Simulation summary

When the reaction [C2H3O2]* + MoF6 → F* + [C2H3O2]MoF5* at a full inhibitor layer of acetic acid (bound by AcOH + OH* → C2H3O2* + H2O; 5.4 per nm²) on amorphous Al2O3 surface with an OH density of 7.2 nm⁻² (1.11 nm² cell) is calculated with optB88-vdW//r2SCAN+rVV10 (remark: not checked against measurements; from a constrained structure, not a true saddle; one patch of a glass that a learned potential made; the constraint may raise the top; the reference layer relaxed to a lower form; the slab has a lower form), the TS energy relative to separated reactants is 1.78 eV and the energy barrier with respect to the adsorbed state is 2.33 eV.
When the reaction Hf(NMe2)4 → C8H23HfN4* + H* (by C-H scission; Hf(NMe2)4 = tetrakis(dimethylamido)hafnium) at a full inhibitor layer of CF3COOH (bound by CF3COOH → C2O2F3* + ½ H2; 6.3 per nm²), less one molecule per cell, on pristine Ru(0001) (1.57 nm² cell) is calculated with rev-vdW-DF2//r2SCAN+rVV10 (remark: not checked against measurements), the TS energy relative to separated reactants is 0.64 eV, the increase in TS energy caused by the inhibitor, relative to the uninhibited surface, each at its best site is 3.47 eV and the adsorbed-product state energy with respect to the isolated reactants is -0.63 eV.
We ran r2SCAN+rVV10 on the reaction O-H* + Ru(EtCp)2 → O-Ru(EtCp)* + EtCpH (Ru(EtCp)2 = bis(ethylcyclopentadienyl)ruthenium) at a full inhibitor layer of butylphosphonic acid (bound by BuPO3H2 + OH* → PC4H10O3* + H2O; 3.4 per nm²) on amorphous SiO2 surface with an OH density of 4.1 nm⁻² (1.45 nm² cell) (remark: not checked against measurements; from a constrained structure, not a true saddle; one patch of a glass that a learned potential made; the slab has a lower form) and found that its TS energy relative to separated reactants is 6.93 eV and its energy barrier with respect to the adsorbed state is 7.81 eV.
When the reaction RuCpEt(CO)2 → Ru(C5H5)Et(CO)* + CO (RuCpEt(CO)2 = dicarbonyl(cyclopentadienyl)(ethyl)ruthenium) at a full inhibitor layer of acetic acid (bound by AcOH + NH2* → C2H3O2* + NH3; 4.3 per nm²), less one molecule per cell, on NH2/NH-terminated amorphous Si3N4 (4.3 NH2/nm², 4.3 NH/nm²) (1.16 nm² cell) is calculated with r2SCAN+rVV10 (remark: not checked against measurements; an unconfirmed saddle; its edge-sharing tetrahedra may be unusually reactive; one patch of a glass that a learned potential made; the slab has a lower form), the TS energy relative to separated reactants is 1.56 eV, the energy barrier with respect to the adsorbed state is 2.42 eV and the increase in TS energy caused by the inhibitor, relative to the uninhibited surface, each at its best site is 0.16 eV.